First-principles data

ScCoGe (space group Pnma, orthorhombic) (elements: metals) was studied in r2SCAN, where its formation energy E_f of the most favorable swap defect between two different elements equals 2.54 eV.
Interstitial P in β-GaSe (space group P63/mmc) was studied in the study of a defect in DD-RSH-CAM (with r2SCAN+rVV10's lattice and size correction), where its depth of the defect donor level below the conduction band edge (DD-RSH-CAM functional) equals 1.77 eV, its DD-RSH-CAM acceptor ionisation energy of the defect, measured from the valence band edge equals 0.89 eV and its distance of the deepest charge transition level from the closer band edge, calculated with DD-RSH-CAM equals 0.89 eV.
In the lab, CeSi2 (I41/amd) shows a formation enthalpy of -50 kcal/mol (298 K). CeSi2 (space group I4_1/amd, tetragonal) was studied in r2SCAN, where its formation energy per atom equals -0.7 eV atom⁻¹.
TiW12Mo11O48 (space group Cmmm, orthorhombic) was studied in r2SCAN+U, where its D_calc equals 8.01 g/cm3 and its decomposition energy (negative if stable) equals 4 meV atom⁻¹.